Compound; Case; Theory; Remark; Result
isolated slab of 7 cation layers cleaved from bulk α-Al₂O₃ (corundum, R3̄c) along the (0001) plane; indexed on a 4.8 × 4.8 × 13.0 Å cell, 2×2 cell, bare, doped with 1 Ga for Al per 78 Å² cell, dopants in the second cation layer; r2SCAN+rVV10; not checked against measurements; "solution energy (taking up β-Ga2O3 and giving off corundum) 0.169 eV per Ga; change in the vacuum level difference across the slab relative to the undoped slab (surface closer to the dopants minus surface farther away) -0.01 eV"
a free-standing (10-10) film of 6 cation layers cut from wurtzite (P63mc) AlN; 3×2 cell, bare, doped with 1 Ga for Al per 92 Å² cell, dopants in the outermost cation layer; r2SCAN on r2SCAN+rVV10 geometries; not checked against measurements; "solution energy (taking up wurtzite GaN and giving off wurtzite AlN) -0.316 eV per Ga; change in the vacuum level difference across the slab relative to the undoped slab (surface closer to the dopants minus surface farther away) 0.04 eV"